Simulation summary

When an O atom (bonded to 3 Ga and 1 Zn; to 3 Ga without the defect; 3.98 Å from the defect) at interstitial H (charge -1; as a hydroxyl; nearest metals Ga at 2.4 Å, In at 2.5 Å, Zn at 2.6 Å, In at 2.6 Å and Ga at 3.5 Å) in amorphous phase of InGaZnO4 (3 K/ps quench) is calculated with r2SCAN (remark: not checked against measurements; a learned potential made the glass; metals trap two of the electrons, and in HSE06 such forms are almost never as stable as charge +1; includes a lasting rearrangement of the glass; without the cell's charged background, about 0.2 eV higher per unit of positive charge; with the core hole its sign may differ), the initial-state O 1s core-level shift (CLS) from the mean O binding energy in the defect-free film is 0.98 eV and the O 1s binding energy shift without final-state effects, relative to the same atom in the absence of the defect is -0.01 eV.